Computed values

compound  space group  system  theory  volume [Å³ per atom]
hexagonal delafossite YCuO₂  -  biaxially strained by -0.5% in the (0001) plane  MACE-MPA-0 (machine-learned potential)  15.8
ZnAgAsO4  Cmcm  -  PBEsol  12.0
TaTiC  P31m  -  SevenNet-0 (machine-learned potential)  13.5
Ti₆NbMo₂Ni₃  Cmmm  -  PET-OMat-S (machine-learned potential)  15.0